{"compound": "film of Cr(110) on BeAl₂O₄(100)", "method": "r2SCAN+rVV10 with HSE06 band edges", "E_c − E_F at the interface [eV]": 4.32}